Simulation summary

Task: estimate the rev-vdW-DF2 result for an ordered monolayer of the alcohol C18H38O (R-OH → RO* + H*, R = octadecyl, H* on a surface anion) on uncoated rutile-phase TiO2(110) (5.23 molecules per nm², 2 per cell) (remark: not checked against measurements; sensitive to the slab's thickness; not every molecule is bonded to the surface; protons moved, so the layer isn't quite the equation's product).
Answer: ΔE_rxn per molecule (vs uncoated surface + gas, negative if favourable) -2.30 eV and reaction energy per unit area relative to the uncoated surface and gas-phase molecules (negative = favorable) -12.0 eV/nm²

Task: estimate the r2SCAN+rVV10 on rev-vdW-DF2 geometries result for an ordered monolayer of the amine C12H27N (R-NH2 → RNH2*, R = dodecyl) on bare Nb(110) (4.34 molecules per nm², 1 per cell) (remark: this kind of calculation missed its lab check; such changes were mostly too negative).
Answer: change in work function after coating (Δφ) -2.81 eV

Q: What does G0W0@ωB97X-D3(BJ)//ωB97X-D3(BJ) give for gaseous TeCl(NEt2) (name: chloro(diethylamido)tellurium) (remark: not checked against measurements)?
A: The electron binding energy of occupied level 2, numbered downward from the highest with degenerate levels taken together is 9.1 eV, the electron binding energy of occupied level 3, numbered downward from the highest with degenerate levels taken together is 10.9 eV, the electron binding energy of occupied level 4, numbered downward from the highest with degenerate levels taken together is 11.6 eV, the electron binding energy of occupied level 5, numbered downward from the highest with degenerate levels taken together is 12.0 eV, the electron binding energy of occupied level 6, numbered downward from the highest with degenerate levels taken together is 12.4 eV and the electron binding energy of occupied level 7, numbered downward from the highest with degenerate levels taken together is 12.8 eV.

Q: What does PBEsol ΔSCF on r2SCAN+rVV10 geometries give for a surface Ir atom (bonded to 9 Ir, and to N of the adsorbate; 1.1 Å below the adsorbate-free surface's top heavy atom) beside intact adsorbed HNEtMe on p(2×2)-O/Ir(111) (0.25 ML, fcc hollow) (coverage 0.98 per nm²) (remark: its lab check passed, but had no case like this)?
A: The Ir 4f7/2 core-level binding energy relative to E_F (calibrated against one experimental peak) is 60.49 eV and the Ir 4f7/2 chemical shift referenced to the substrate's own Ir 4f7/2 line is -0.31 eV.

Q: What does PBEsol on HSE06 geometries give for the Ge-Hf pair (GeZr–HfZr) in baddeleyite (zirconium oxide) (charge +1, spin 1/2, about C1 symmetry, nucleus: Zr with 7 O at 2.03 to 2.22 Å, 2.22 Å from the atom with the most spin)?
A: The ⁹¹Zr quadrupole coupling constant C_Q is -36.5 MHz and the net spin within the atom's Voronoi cell is -0.009 electrons.

Task: estimate the LAK on r2SCAN geometries result for an O atom (bonded to 1 Ga and 3 Zn; 3.28 Å from the defect) at interstitial H (charge -1; as a hydroxyl; nearest metals Zn at 2.4 Å, Zn at 2.5 Å, Zn at 2.6 Å, Zn at 2.6 Å and Zn at 2.8 Å) in amorphous gallium-zinc oxide (1:5 Ga:Zn) (remark: such values missed their lab check; a learned potential made the glass; it may ionize in a larger cell; metals trap two of the electrons, and in HSE06 such forms are almost never as stable as charge +1; includes a lasting rearrangement of the glass).
Answer: ¹⁷O quadrupole coupling C_Q (eQV_zz/h) -2.65 MHz

Q: What does PBEsol give for an ordered substitutional alloy with Sc occupying 1/16 of the W sites in W (wolfram) in Im-3m (neutral W15Sc cell of symmetry Pm-3m)?
A: The mean a-axis lattice parameter in terms of the host cell is 3.161 Å.

Q: What does rev-vdW-DF2 give for CH3CH2CH2CH2* on Al/Ru-terminated RuAl(110)?
A: The Bader net charge Q_ads is -0.36 e, the work function shift on adsorption at 1 adsorbate per 1.01 nm² is -0.76 eV and the top harmonic vibrational frequency of the adsorbed species is 3015 cm^-1.

Q: What does RPBE on rescaled rev-vdW-DF2 geometries give for one Rh atom filling a monovacancy 2.1 Å beneath the Cu(111) surface (remark: the same calculation in rev-vdW-DF2 missed its lab check on pure metals)?
A: The E_sub (Rh replacing Cu, solid Rh and Cu as references) is 0.03 eV and the segregation energy relative to the equivalent site 4.1 Å below the surface (negative if this site is favored) is 0.15 eV.

Q: What does transition-state theory on RPBE//r2SCAN+rVV10 give for the etch step (*C)3Si• + CH2F2(g) → (*C)3SiF + CH2F(g) (the dangling bond taking F from CH2F2) on 4H-SiC(0001), with one H on each top Si atom (0.98 nm² cell) (remark: r2SCAN+rVV10 missed its lab check on barriers; on the hexagonally stacked one of this polytype's two terraces; semilocal DFT tends to lower or remove radicals' barriers)?
A: The log10 of the reaction rate per free site in s⁻¹ from the gas phase at 1 Torr and 25 °C is -12.4, the log10 of the reaction rate per free site in s⁻¹ from the gas phase at 1 Torr and 250 °C is -5.7 and the log10 of the reaction rate per free site in s⁻¹ from the gas phase at 1 Torr and 600 °C is -1.9.

Task: estimate the r2SCAN on r2SCAN+rVV10 geometries result for a C atom (in C5H7O2; bonded to 2 O and 2 C) of reacted acetylacetone (enol) (split into C5H7O2 (on C) and H (on C)) on bare diamond(100), with symmetric dimers (2×1) (coverage 0.99 per nm²) (remark: other products may be lower).
Answer: ground-state q_Bader(C) 0.95 e, Bader atomic charge q(C) in the core-hole final state, hole charge counted -0.10 e and number of electrons gained by the adsorbate on core-hole formation from Bader analysis, which overestimates the charge transfer 0.37

Q: What does r2SCAN give for monoclinic (P21/c) Hf0.75Zr0.25O2 with Ge on 6.25% of the cation sites (stress-free, one quasi-random Hf23Zr7Ge2O64 cell) (remark: not checked against measurements)?
A: The direction-averaged optical permittivity is 4.59.

Task: estimate the rev-vdW-DF2 result for an ordered monolayer of the aminosilane C15H35NOSi (O-H* + R-SiMe2(NMe2) → O-SiMe2R* + HNMe2, R = 11-hydroxyundecyl) on hydroxylated α-Al2O3(0001) surface with 15.3 bridging OH groups per nm² (remark: this kind of calculation missed its lab check).
Answer: surface density that minimises the energy per adsorbed molecule (2.04, 2.56 and 3.41 compared) 2.04 molecules/nm²

Task: estimate the HSEsol result for the P-Y pair (PSi–YZr) in zircon-type ZrSiO4 (in its lowest form at each charge) (remark: not checked against measurements).
Answer: donor level (+/0) above E_v 0.01 eV, rate of change with pressure of E_T − E_V for the (+1/0) level -4 meV/GPa and pressure coefficient of E_C − ε(+1/0) 29 meV/GPa

Task: estimate the optB88-vdW//rev-vdW-DF2 result for CO/Mo(110) with 2.3 acac nm⁻² preadsorbed (1.75 nm² cell, acac: acetylacetonate) (remark: the same calculation in rev-vdW-DF2 missed its lab check on clean surfaces; the layer has a lower arrangement that the search missed).
Answer: adsorption energy E_ads (negative = bound) -1.85 eV

Q: What does DD-PBE0 on HSE06 geometries give for a vanadium dopant on a Hf site in zircon-type hafnium(IV) silicate (charge -1, spin 1, about Cs symmetry, nucleus: O with 1 Si at 1.62 Å, 1 V at 2.16 Å and 1 Hf at 2.21 Å, 2.16 Å from the atom with the most spin)?
A: The isotropic hyperfine parameter a for ¹⁷O is 1.21 MHz, the ¹⁷O dipolar hyperfine coupling T (A∥ = a_iso + 2T) is 0.53 MHz, the oxygen-17 quadrupole coupling constant (QCC) is 3.20 MHz and the net spin within the atom's Voronoi cell is 0.017 electrons.

Q: What does PBEsol give for polar orthorhombic (Pca21) ZrO2 with V on 3.12% of the cation sites and N on 1.56% of the anion sites (stress-free, one quasi-random Zr31VO63N cell, single domain, axis 1 the long one and 3 along the polarization as counted from fluorite) (remark: not checked against measurements; functionals disagree widely)?
A: The piezoelectric tensor component d33 is -2.4 pm/V and the clamped-film piezoelectric coefficient d33,f along c is -4.71 pm/V.

Q: What does ωB97M-V//ωB97X-D3(BJ) give for the gas-phase dissociation Hf(iPr)(NMe2)3 → Hf(NMe2)3 + iPr (remark: not checked against measurements)?
A: The BDE(0 K) is 3.12 eV.

Q: What does RPBE give for a single Na adatom on bare tetragonal W2N(001), of the β-Mo2N type (remark: the same calculation in r2SCAN+rVV10 missed its lab check on barriers; the surface is metastable, as it has a lower form)?
A: The minimum activation energy for surface diffusion by hopping is 0.134 eV.

Task: estimate the r2SCAN+rVV10 result for a surface Ru atom (bonded to 9 Ru, and to W of the adsorbate; 0.1 Å below the adsorbate-free surface's top heavy atom) beside intact adsorbed W(NtBu)2(NMe2)2 on clean (0001) surface of ruthenium (coverage 0.63 per nm²) (remark: partly dissociated, with a bond stretched by over 18%; at best metastable, as a reacted form is lower).
Answer: minimum Ru–Ru bond length 2.55 Å, longest Ru–Ru bond length 2.79 Å and distance from surface Ru to the bonded W atom of the adsorbate 2.35 Å

Task: estimate the HSE06 + transition-state theory with r2SCAN prefactors result for vacant O site in amorphous In–Sn–Zn oxide (In:Sn:Zn = 3:1:2) (mean over sites) (remark: a learned potential made the glass; not checked against measurements).
Answer: log₁₀ Γ_v (Γ_v in s⁻¹), minimum-barrier vacancy hop, charge +2, T = 100 °C 4.2

Q: What does DD-RSH-CAM give for H on P's site in GaAl3P4 in P-43m (an ordered alloy)?
A: The distance between H and its nearest neighbor Al in the +2 charge state is 1.90 Å, the off-center displacement of H (charge state +2) is 0.84 Å, the distance between H and its nearest neighbor Al in the 0 charge state is 1.80 Å, the off-center displacement of H (charge state 0) is 1.27 Å, the distance between H and its nearest neighbor Al in the -1 charge state is 1.70 Å and the off-center displacement of H (charge state -1) is 1.26 Å.

Q: What does r2SCAN+rVV10 give for a free-standing HfO2 slab (parent phase: antipolar orthorhombic Pbca, orientation: (100), cation layers: 6) (indexed on a 10.0 × 5.2 × 5.0 Å cell, with 2 × (O replaced by NH) on each face per 26 Å² cell) (remark: not checked against measurements; the bare film is only metastable)?
A: The formation energy per NH replacing one O of the pristine slab, using NH3 and producing H2O (negative if favorable) is 0.892 eV.

Task: estimate the result of a mean-field microkinetic model on RPBE//rev-vdW-DF2 (worse than guessing on published processes) for thermal ALD of TiSi2 on Si-terminated C49-TiSi2(021) (axes a < c < b) from TiF4, then Si3H8 (doses: 10 Pa for 2 s then 100 Pa for 10 s, with 5 s purges) (remark: this model missed its lab check; some by-products' volatility is assumed; no growth of TiSi2; that may be false, as this functional puts deposition too far uphill).
Answer: net per-cycle Si growth at 400 °C 0.00 atoms/nm² and net per-cycle Ti growth at 400 °C 0.00 atoms/nm²

Task: estimate the ωB97X-D3(BJ) result for gaseous Se(NH2)(NHtBu) (name: amido(tert-butylamido)selenium).
Answer: ZPVE 4.521 eV

Task: estimate the HSE06 result for a Cr dopant on a Li site (CrLi) in ferroelectric lithium metaniobate (remark: less sure for a partly filled d or f shell; the host's gap is unsure; this method missed its lab check).
Answer: double donor level (2+/+) below E_c 0.73 eV

Q: What does r2SCAN give for an O atom (bonded to 1 In, 1 Ga and 2 Zn; 2.93 Å from the defect) at an O vacancy with one H 2.1 Å away (charge -1; as H on metal; the missing O was bonded to 1 In, 1 Ga and 1 Zn; the metals nearest to the vacant site are Zn at 1.5 Å, Ga at 1.6 Å, In at 2.4 Å, Ga at 3.1 Å and Zn at 3.3 Å) in amorphous mixed oxide of indium, gallium and zinc in the atomic proportions 1:3:2 (remark: not checked against measurements; a learned potential made the glass; the structure isn't a minimum in HSE06; metals trap two of the electrons, and in HSE06 such forms are almost never as stable as charge +1; without the cell's charged background, about 0.2 eV higher per unit of positive charge; with the core hole its sign may differ)?
A: The initial-state contribution to the O 1s binding energy shift from the average over O atoms in the defect-free film is 0.25 eV and the initial-state O 1s core-level binding energy shift relative to the same atom in the defect-free structure is -0.21 eV.

Task: estimate the r2SCAN result for Ge (Fd-3m) with Zn on 0.781% of the Ge sites (3.4×10²⁰ cm⁻³) (periodic array of neutral dopants, at the undoped r2SCAN lattice, no spin-orbit coupling, conduction band edge taken at L) (remark: not checked against measurements).
Answer: fraction of spectral weight remaining in the unfolded band at the Fermi surface (FS) 67 %, Zn character of the band at the Fermi surface 4.7 % and site-projected band weight at the Fermi surface (replaced atom, before doping) 0.8 %

Task: estimate the RPBE result for C diffusion along the coincidence interface of Ir(111) with Ta-terminated WC-type TaN(0001) (matched at 16:13 surface cells, rotated by 13.9°, TaN strained by 2.7% and 2.7%) (remark: the same calculation in r2SCAN missed its lab check; an idealized interface).
Answer: E_segr vs the solute in its ground-state site in bulk Ir (<0 = bound) -1.93 eV

Task: estimate the r2SCAN result for an O atom (neighbours Ga at 1.84 Å (which has 4 O), Zn at 1.91 Å (4 O), In at 2.13 Å (5 O), In at 2.51 Å (6 O); 2.54 Å from the defect) at an O vacancy with one H 2.5 Å away (charge -1; as H on metal; the missing O was bonded to 2 In and 1 Ga; the metals nearest to the vacant site are In at 1.4 Å, Ga at 1.6 Å, In at 2.2 Å, In at 3.2 Å and In at 3.5 Å) in amorphous mixed oxide of indium, gallium and zinc in the atomic proportions 10:1:1 (remark: such values missed their lab check; a learned potential made the glass; metals trap two of the electrons, and in HSE06 such forms are almost never as stable as charge +1).
Answer: ¹⁷O quadrupole coupling C_Q (eQV_zz/h) 4.13 MHz and electric field gradient asymmetry parameter 0.59

Task: estimate the transition-state theory on HSE06-D3(BJ)//r2SCAN+rVV10 with a ωB97M-V cluster correction result for the etch step (*N)2(*NH)SiCl + HF(g) → (*N)2(*NH)SiF + HCl(g) (HF replacing Cl) on β-Si3N4(0001) with 6.0 NH2 and 6.0 NH per nm² (1.50 nm² cell) (remark: r2SCAN+rVV10 missed its lab check on barriers).
Answer: decadic logarithm of the barrier-crossing rate constant in s⁻¹ from the adsorbed state at 25 °C -18.7, decadic logarithm of the barrier-crossing rate constant in s⁻¹ from the adsorbed state at 250 °C -4.9 and decadic logarithm of the barrier-crossing rate constant in s⁻¹ from the adsorbed state at 600 °C 2.5

Q: What does binary-encounter-Bethe (BEB) theory on G0W0 levels//ωB97X-D3(BJ) give for gaseous SiH2(NMe3) (name: dihydrido(trimethylamine)silicon) (remark: not checked against measurements)?
A: The electron-impact ionisation rate coefficient for Maxwellian electrons at kT = 2 eV is 1.3e-15 m³/s, the electron-impact ionisation rate coefficient for Maxwellian electrons at kT = 3 eV is 6.9e-15 m³/s, the electron-impact ionisation rate coefficient for Maxwellian electrons at kT = 5 eV is 3.2e-14 m³/s and the electron-impact ionisation rate coefficient for Maxwellian electrons at kT = 10 eV is 1.4e-13 m³/s.